First-principles data

Compound	Space group	System	Theory	Computed VBM–CBM gap [eV]
YTlOSe	Pmm2, no. 25	-0.8% biaxial strain in the (010) plane	r²SCAN	0.7